DFT results

Crystal, Symmetry, Method, Result
Mo2 Pd1 Rh1, "P4/mmm, No. 123", r²SCAN, interband imaginary permittivity ε″ at 0.5 eV 98; interband imaginary permittivity ε″ at 0.75 eV 55; interband imaginary permittivity ε″ at 1 eV 54; interband imaginary permittivity ε″ at 1.25 eV 60; interband imaginary permittivity ε″ at 1.5 eV 47; interband imaginary permittivity ε″ at 2 eV 38
Y3Cu2Sn4, C2/m, r²SCAN, minimum Cu–Sn interatomic distance 2.62 Å; minimum Y–Cu interatomic distance 2.92 Å; minimum Y–Sn interatomic distance 3.14 Å
Ag1 As1 Pd5, "P4/mmm, No. 123", r²SCAN, interband ε_2 averaged over 800–2500 nm 35
Bi3AsSe3, P21/m, r2SCAN+rVV10 shifted to the HSE06 gap, computed E_onset − E_g 0.14 eV; lowest photon energy with direct absorption coefficient α_dir ≥ 10 μm⁻¹ 1.10 eV; α at 589 nm (direct transitions only) 99 per μm; ideal solar conversion efficiency of a 0.5 micron thick PV cell without phonon-assisted absorption 20.7 %
Cs2 F12 In3 Tl1, "R3̄m, No. 166", r²SCAN, EFG V_zz (Cs) -3.05 ×10²¹ V/m²; EFG asymmetry parameter η at the Cs site 0.00; magnitude of C_Q(Cs) 0.253 MHz; highest-frequency Cs NQR line 0.054 MHz; EFG V_zz (Tl) 8.59 ×10²¹ V/m²; EFG asymmetry parameter η at the Tl site 0.00
CuC₁₀N₂H₈Cl₄, "P1̄, No. 2", r2SCAN+rVV10, elastic modulus c45 -0.8 GPa; elastic modulus c46 -2.8 GPa; elastic modulus c56 0.1 GPa
Cu4 Pd1 Pt15, "P4/mmm, No. 123", r²SCAN, n(Pd 4d) per atom summed over filled states 9.3; centroid of the occupied Pd 4d PDOS (E_F = 0) -2.79 eV; n(Pt 5d) per atom summed over filled states 9.0; centroid of the occupied Pt 5d PDOS (E_F = 0) -3.41 eV; n(Cu 3d) per atom summed over filled states 9.7; centroid of the occupied Cu 3d PDOS (E_F = 0) -2.29 eV
Pt5AgZn4, P4/mmm, r²SCAN, shear modulus G 63.1 GPa; Young's modulus 170 GPa; Poisson's ratio (μ) 0.35; mass density 15.4 g/cm³; bulk modulus (K) 190 GPa; elastic anisotropy (universal index) 1.0
Cu1 Ge1 Y1, "P6₃/mmc, No. 194", r²SCAN, EFG V_zz (Ge) 0.52 ×10²¹ V/m²; EFG asymmetry parameter η at the Ge site 0.00; magnitude of C_Q(Ge) 2.48 MHz; highest-frequency Ge NQR line 0.413 MHz
Zr8NbBi2, C2/m, r²SCAN, shear modulus G 23.6 GPa; Young's modulus 65.5 GPa; Poisson's ratio (μ) 0.39; mass density 8.18 g/cm³; bulk modulus (K) 98.0 GPa; elastic anisotropy (universal index) 13
ordered La₃PTe₁.₅Se₀.₅, "C2/m, No. 12", r2SCAN+rVV10, free-carrier plasma energy without interband screening 2.65 eV; smallest principal Drude plasma energy ħω_p 2.12 eV; lowest plasmon frequency 1.64 eV; width of the transparency window above the plasmon 0.00 eV; solar absorptivity of the opaque material 60 %; visible light transmittance of a 10 nm film 72 %
Ac2 Hg1 O2, "I4/mmm, No. 139", r2SCAN+rVV10, free-carrier plasma energy without interband screening 3.50 eV; smallest principal Drude plasma energy ħω_p 2.18 eV; lowest plasmon frequency 2.01 eV; width of the transparency window above the plasmon 0.03 eV; solar absorptivity of the opaque material 53 %; visible light transmittance of a 10 nm film 85 %